DFT results

crystal, system, theory, remark, result
a free-standing (100) film of 2 cation layers cut from monoclinic (P21/c) Hf0.5Zr0.5O2, "Hf and Zr in alternate planes, bare", r2SCAN+rVV10, not checked against measurements, average bond length d_avg in cation layer 1 from the surface (mean of both sides of the slab) 2.069 Å
a free-standing (-101) film of 8 cation layers cut from monoclinic (P21/c) ZrO2, with 1 × (O replaced by 2 Cl) on each face per 35 Å² cell, r2SCAN+rVV10, not checked against measurements, average bond length d_avg in cation layer 1 from the surface (mean of both sides of the slab) 2.193 Å; average bond length d_avg in cation layer 2 from the surface (mean of both sides of the slab) 2.143 Å; average bond length d_avg in cation layer 3 from the surface (mean of both sides of the slab) 2.144 Å; average bond length d_avg in cation layer 4 from the surface (mean of both sides of the slab) 2.143 Å
"freestanding HfO2 membrane with (001) faces and 6 cation layers, derived from the polar oIII polymorph (Pca2_1)", "bare surfaces, in-plane lattice vectors optimized, as-cleaved areas, polar c-axis, faces assigned from the as-cleaved polarization", r2SCAN+rVV10, "not checked against measurements; the film left that phase as it relaxed, and what it became depends on the search", average bond distance in metal layer 1 counting from the positively polarised surface 2.045 Å; average bond distance in metal layer 2 counting from the positively polarised surface 2.103 Å; average bond distance in metal layer 3 counting from the positively polarised surface 2.107 Å; average bond distance in metal layer 4 counting from the positively polarised surface 2.107 Å; average bond distance in metal layer 5 counting from the positively polarised surface 2.103 Å; average bond distance in metal layer 6 counting from the positively polarised surface 2.045 Å